We ran DFT-PBEsol on a neutral Al vacancy (site 1 of 7) in Co3Ni4Al7 (Pm) (28-atom cell) and found that its density of states within about 0.4 eV of the Fermi level is 0.543 states/eV per atom.
When NbRh2Pt (P4/mmm) is calculated with optB88-vdW, the density of states within about 0.4 eV of the Fermi level is 0.596 states/eV per atom.
We ran DFT (LDA) on a neutral Zn interstitial in SrZn4Si3 (P4/mmm) (32-atom cell) and found that its density of states within about 0.4 eV of the Fermi level is 0.228 states/eV per atom.
When Ti2W (P-3m1) is calculated with TM, the density of states within about 0.4 eV of the Fermi level is 1.406 states/eV per atom.